DFT results

dipolar dissociation (DD) channel e⁻ + C2F5COF → F⁻ + [CF3CF2CO]⁺ + e⁻ (gas phase), parent molecule: pentafluoropropionyl fluoride | r²SCAN-D4//ωB97X-D3(BJ) (remark: not checked against measurements) | thermochemical threshold at 0 K 10.40 eV